## CoRb2F4 in I4/mmm, (001) facet, 13.7-Å-thick slab
DFT (PBEsol) results
total magnetic moment per atom: 0.4 μB per atom

## AgPd5 in P4/mmm, (110) facet, 11.7-Å-thick slab
MS1 results
remark: doubtful
density of electronic states g(E) within roughly 0.2 eV on either side of the Fermi level: 1.439 states/eV per atom